DD-PBE0 on HSE06 geometries run on zinc oxide, oxygen-site tellurium, charge +1, spin 1/2, about C1 symmetry, nucleus: Te with 4 Zn at 2.51 to 2.64 Å, part of the defect and with the most spin (remark: the isotropic part lacks core polarization) finished: Fermi contact hyperfine coupling of ¹²⁵Te = 382 MHz, anisotropic ¹²⁵Te hyperfine constant b (A∥ = a + 2b) = -761 MHz